First-principles data

r²SCAN predicts that HfCu (Cmme) has a lattice parameter a of 4.601 Å, a lattice constant b of 4.609 Å, a cell length c of 6.293 Å, a mass density of 12.05 g/cc, a nearest-neighbor distance averaged over all atoms of 2.685 Å and a Cu–neighbour distance averaged over the 9 closest atoms of 2.697 Å.